At the PBEsol level, the band of the Hf-O stretch of O bonded to C and Hf (mixed with the bend of OH bonded to Hf and Si; one mode per cell) at the reacting site after the step O-HfCl3* + MeOH → O-HfCl2(OMe)* + HCl (earlier: HfCl4 binds at O-H and loses Cl as HCl) on SiO2(101) (α-cristobalite, 4.9 single silanols/nm²) (simulation cell of 1.6 nm²) (remark: such values missed their lab check in r2SCAN+rVV10; the product may have lower forms; less sure, as it couples to atoms that were held) shows a wave number (harmonic) of 491 1/cm.